First-principles data

* adsorbate-free Ir(111), surface Ir atom (bonded to 9 Ir, and to S of the adsorbate; 0.1 Å above the adsorbate-free surface's top heavy atom; one of 2 alike) beside intact adsorbed SO2, 0.98 nm⁻² coverage: r²SCAN ΔSCF on r²SCAN+rVV10 geometries iridium 4f7/2 electron binding energy below the Fermi level after calibration against a single experimental peak 60.55 eV, Ir 4f7/2 binding energy shift relative to the substrate peak -0.26 eV, Ir 4f7/2 XPS shift due to initial-state effects, measured from the substrate's own peak -0.41 eV, relaxation contribution to the Ir 4f7/2 chemical shift with respect to the substrate peak 0.15 eV